Computed values

Compound  Space group  Functional  Result
tetragonal CuAlGeS4  I-4  r2SCAN  rms displacement along one axis at 298 K (Cu) 0.118 Å; rms displacement along one axis at 298 K (Al) 0.093 Å; rms displacement along one axis at 298 K (Ge) 0.085 Å; rms displacement along one axis at 298 K (S) 0.094 Å
orthorhombic Ag2SnTe2Se  Cmc21  r2SCAN+rVV10  rms displacement along one axis at 298 K (Ag) 0.210 Å; rms displacement along one axis at 298 K (Sn) 0.130 Å; rms displacement along one axis at 298 K (Te) 0.163 Å; rms displacement along one axis at 298 K (Se) 0.143 Å
monoclinic Na2ZnGeO4  Pc  r2SCAN  rms displacement along one axis at 298 K (Na) 0.119 Å; rms displacement along one axis at 298 K (Zn) 0.091 Å; rms displacement along one axis at 298 K (Ge) 0.079 Å; rms displacement along one axis at 298 K (O) 0.103 Å
monoclinic Hg2CdTe3  Cc  r2SCAN+rVV10  rms displacement along one axis at 298 K (Hg) 0.207 Å; rms displacement along one axis at 298 K (Cd) 0.170 Å; rms displacement along one axis at 298 K (Te) 0.153 Å
monoclinic ordered Cd0.5Zn0.5S  Cm  r2SCAN  rms displacement along one axis at 298 K (Cd) 0.124 Å; rms displacement along one axis at 298 K (Zn) 0.113 Å; rms displacement along one axis at 298 K (S) 0.105 Å
monoclinic Cu2HgSnTe3Se  Cm  r2SCAN+rVV10  rms displacement along one axis at 298 K (Cu) 0.141 Å; rms displacement along one axis at 298 K (Hg) 0.157 Å; rms displacement along one axis at 298 K (Sn) 0.112 Å; rms displacement along one axis at 298 K (Te) 0.116 Å; rms displacement along one axis at 298 K (Se) 0.116 Å
tetragonal PtVO4  I41md  r2SCAN  rms displacement along one axis at 298 K (Pt) 0.044 Å; rms displacement along one axis at 298 K (V) 0.059 Å; rms displacement along one axis at 298 K (O) 0.067 Å
hexagonal molybdenum trioxide  P63  r2SCAN  rms displacement along one axis at 298 K (Mo) 0.068 Å; rms displacement along one axis at 298 K (O) 0.089 Å
triclinic BaCu2SnSeS3  P1  r2SCAN+rVV10  rms displacement along one axis at 298 K (Ba) 0.114 Å; rms displacement along one axis at 298 K (Cu) 0.148 Å; rms displacement along one axis at 298 K (Sn) 0.108 Å; rms displacement along one axis at 298 K (Se) 0.118 Å; rms displacement along one axis at 298 K (S) 0.116 Å
monoclinic InSiTe3  C2/m  r2SCAN+rVV10  rms displacement along one axis at 298 K (In) 0.132 Å; rms displacement along one axis at 298 K (Si) 0.112 Å; rms displacement along one axis at 298 K (Te) 0.118 Å
orthorhombic Cu2CdSnTe2S2  Fmm2  r2SCAN+rVV10  rms displacement along one axis at 298 K (Cu) 0.143 Å; rms displacement along one axis at 298 K (Cd) 0.136 Å; rms displacement along one axis at 298 K (Sn) 0.107 Å; rms displacement along one axis at 298 K (Te) 0.114 Å; rms displacement along one axis at 298 K (S) 0.111 Å
monoclinic Cu2CdGeTeS3  Cm  r2SCAN  rms displacement along one axis at 298 K (Cu) 0.132 Å; rms displacement along one axis at 298 K (Cd) 0.125 Å; rms displacement along one axis at 298 K (Ge) 0.091 Å; rms displacement along one axis at 298 K (Te) 0.102 Å; rms displacement along one axis at 298 K (S) 0.100 Å